Crystal, Space group, Case, Method, Remark, Result
molybdenum phosphide (MoP), P-6m2, W replacing Mo, RPBE on r²SCAN geometries, not checked against measurements, "W impurity formation energy, referenced to bulk W and bulk Mo 0.51 eV"
alpha-quartz silica, -, "pair made of Al replacing Si and Ga replacing Si, charge -1, spin 1/2, about C1 symmetry, nucleus: Ga with 4 O at 1.78 to 1.90 Å, part of the defect, 1.9 Å from the atom with the most spin", r²SCAN on HSE06 geometries, the isotropic part lacks core polarization; in a test radical the isotropic part was over 25% off the all-electron value, A_iso(⁶⁹Ga) -83.7 MHz; Ga-69 dipolar hyperfine constant A_dip (A∥ = A_iso + 2A_dip) 1.88 MHz